We ran HSE06 ΔSCF on r²SCAN+rVV10 geometries on a surface Al atom (bonded to 3 O, and to O of the adsorbate; 0.3 Å above the adsorbate-free surface's top heavy atom) beside intact adsorbed EtCOOH on pristine α-Al2O3(0001) (0.73 nm⁻² coverage) (remark: its calibration, in a metal, may not carry over; at best metastable, as a reacted form is lower) and found that its core-level Al 2p3/2 binding energy (from the vacuum level of the adsorbate-free surface, calibrated to one measured line) is 78.50 eV.